DFT results

Within MACE-MPA-0 (machine-learned potential), GeO₂ [P6₄22, #181] is found to have a formation energy of -1.74 eV per atom. In experiments on GeO2 (phase not stated), the formation enthalpy is -580 kJ/mol (298 K).

Within PET-OMat-S+D3(BJ) (machine-learned potential), SnTi3N4Cl4 [Cmm2] is found to have a formation energy of -1.34 eV per atom.

RbLiFeO₂ [C2/m, #12] was studied in PBE+U, where its formation energy equals -1.67 eV per atom.

Within SevenNet-0 (machine-learned potential), CuMo3 [R-3m] is found to have a formation energy of 0.20 eV per atom.

Within PBE+D3(BJ), Bi₂TeSe [P3m1, #156] is found to have a formation energy of -0.26 eV per atom.

Bi₂Sb₂SeTe₅ [Cm, #8] was studied in PET-MAD-S 1.6 (machine-learned potential) (remark: doubtful: it includes the strain energy of another functional's geometry), where its formation energy equals -0.14 eV per atom.

Within SevenNet-l3i5 (machine-learned potential), ScB₂N₃ [Cmc2₁, #36] is found to have a formation energy of -1.06 eV per atom.

Tl₂InGaSe₄ [I4̄2m, #121] was studied in PBEsol, where its formation energy equals -0.51 eV per atom.